Calculated properties

formula  symmetry  system  theory  remark  result
In4PAs2Sb  No. 160  -  PBE+D3(BJ)  -  computed energy gap between occupied and unoccupied states 0.000 eV
Ga3Al2As2Sb3  Cm  neutral As vacancy, 30-atom cell  GGA-PBE  -  computed energy gap between occupied and unoccupied states 0.000 eV
rock-salt SnTe  Fm-3m  -  GGA-PBE  -  computed energy gap between occupied and unoccupied states 0.024 eV
Si4Ge3Sn  No. 1  point defect V_{Ge}⁰ (next to 2 Ge and 2 Si), cell size N_atoms = 32  GFN1-xTB (tight binding)  doubtful: a label or description may not fit the structure that was computed  computed energy gap between occupied and unoccupied states 0.000 eV
CuAu-ordered Ga2PAs  -  point defect Hg_{Ga}, with 25% mercury  GGA-PBEsol  -  computed energy gap between occupied and unoccupied states 0.000 eV
GaAlAsSb  No. 25  -  GGA-PBEsol  -  computed energy gap between occupied and unoccupied states 0.157 eV
Mg2ZnO3  I4/mmm  Li substituting for Mg, under +1.6% of biaxial strain in the (001) plane, 25% Li  r²SCAN  -  computed energy gap between occupied and unoccupied states 0.000 eV
In2Ga2PAs3  No. 160  point defect Hg_{In} (next to 3 As and 1 P), sublattice concentration 1/8  r²SCAN  doubtful: the moment doesn't fit the electron count, so bands are partly filled on this k-mesh  computed energy gap between occupied and unoccupied states 0.000 eV
BaAuAs  No. 194  point defect Ca_{Ba}, sublattice concentration 1/8  vdW-DF-cx  -  computed energy gap between occupied and unoccupied states 0.000 eV
CaSi2  No. 212  point defect Ca_{Si}⁰, cell size N_atoms = 24  LDA  -  computed energy gap between occupied and unoccupied states 0.018 eV
Pb4SnS5  No. 139  -  GGA-PBEsol  doubtful: the k-points may have missed a band edge, or a crossing of bands  computed energy gap between occupied and unoccupied states 0.016 eV
Al2NP  No. 156  point defect C_{N}, sublattice concentration 1/9  GGA-PBE  -  computed energy gap between occupied and unoccupied states 0.000 eV
GaAlO3  No. 4  point defect N_{O} (next to 1 Al and 2 Ga), with 8.33% nitrogen  HSE06@PBE  -  computed energy gap between occupied and unoccupied states 2.807 eV; net spin magnetization integrated over the cell 1 Bohr magnetons; highest spin magnetic moment among all atomic sites 0.287 Bohr magnetons
RbZn4As3  No. 123  -  TPSS  -  computed energy gap between occupied and unoccupied states 0.066 eV
GaAl3As3Bi  R3m  -  LDA  -  computed energy gap between occupied and unoccupied states 0.000 eV
InGa5As6  Pmm2  -  GGA-PBEsol  -  computed energy gap between occupied and unoccupied states 0.136 eV
In2Ga3As3Sb2  No. 1  -  LDA  -  computed energy gap between occupied and unoccupied states 0.000 eV
η-Zr4Ru2N  -  point defect V_{Zr}⁰ (6-fold site), cell size N_atoms = 28  LAK  -  computed energy gap between occupied and unoccupied states 0.000 eV
HgS  No. 186  point defect Sb_{Hg} (site 2 of 3), sublattice concentration 1/18  GGA-PBE  -  computed energy gap between occupied and unoccupied states 0.000 eV
zinc-blende AlN  -  point defect N_{i}⁰, cell size N_atoms = 32  HSE06@PBE  -  computed energy gap between occupied and unoccupied states 1.753 eV; net spin magnetization integrated over the cell 1 Bohr magnetons; highest spin magnetic moment among all atomic sites 0.235 Bohr magnetons
Mg5ZnO6  No. 38  point defect Au_{Mg} (site 3 of 5), sublattice concentration 1/20  B3LYP  -  computed energy gap between occupied and unoccupied states 2.199 eV; net spin magnetization integrated over the cell 1 Bohr magnetons; highest spin magnetic moment among all atomic sites 0.444 Bohr magnetons
Ga7As3Sb4  Cm  -  LDA  doubtful: the k-points may have missed a band edge, or a crossing of bands  computed energy gap between occupied and unoccupied states 0.039 eV
GeSi5  Cm  P substituting for Si (site 1 of 10), 1 in 30  GGA-PBEsol  -  computed energy gap between occupied and unoccupied states 0.000 eV
Ga2AlSb3  No. 1  point defect Ge_{Ga} (site 2 of 4), sublattice concentration 1/8  GGA-PBE  -  computed energy gap between occupied and unoccupied states 0.000 eV
CrFeO3  No. 148  point defect Cd_{Fe}, sublattice concentration 1/8  optB88-vdW  -  computed energy gap between occupied and unoccupied states 0.000 eV
Ca2AsH  No. 123  point defect V_{H}⁰, cell size N_atoms = 32  r2SCAN+D4  -  computed energy gap between occupied and unoccupied states 0.000 eV
Ga3AlAs4  No. 1  point defect As_{i}⁰, cell size N_atoms = 32  PBE+D4  doubtful: the moment doesn't fit the electron count, so bands are partly filled on this k-mesh  computed energy gap between occupied and unoccupied states 0.000 eV
In2Ga2SbAs3  R3m  -  HSE03  -  computed energy gap between occupied and unoccupied states 0.000 eV
Na3BiO4  P2/c  -  HSE  -  computed energy gap between occupied and unoccupied states 2.545 eV
CuGaW2O8  No. 3  point defect N_{O} (site 3 of 4), with 12.5% nitrogen  GGA-PBEsol  -  computed energy gap between occupied and unoccupied states 0.253 eV
Mo2Te3S  Cm  P substituting for Te (site 3 of 6), 16.7% P  LDA  -  computed energy gap between occupied and unoccupied states 0.000 eV
Hf2ZrSe6  No. 164  point defect P_{Se} (site 2 of 3), with 16.7% phosphorus  LDA  -  computed energy gap between occupied and unoccupied states 0.000 eV